## bare Mo(110) surface, surface Mo atom (bonded to 10 Mo, and to O of the adsorbate; 0.1 Å above the adsorbate-free surface's top heavy atom; one of 6 alike) beside reacted H2O2 (split into 2 × OH (on Mo)), adsorbed at a surface density of 0.89 × 10¹⁴ per cm²
r2SCAN+rVV10 results
remark: other products may be lower
lower end of the Mo–Mo bond-length range: 2.59 Å
max. Mo-Mo bond distance: 3.17 Å
interatomic distance of the Mo-O bond (substrate to adsorbate): 2.23 Å